DFT results

Calculations on the band of the bend of OH bonded to Si (the highest in wavenumber of 3 such; 2 modes per cell) at the reacting site after the step Ge-O-H* + HfCl4 → Ge-O-HfCl3* + HCl (earlier: GeCl4 binds at O-H and loses Cl as HCl, then H2O replaces the grafted group's Cl with OH, releasing HCl (three times)) on α-cristobalite SiO2(101) with 4.9 single silanols per nm² (1.6 nm² cell) with r2SCAN+rVV10 (remark: such values missed their lab check in r2SCAN+rVV10; the product may have lower forms) yield an intensity-weighted ⟨ν̃_harm⟩ of 1043 cm⁻¹ and an ω_harm (D in place of H) of 801 cm⁻¹.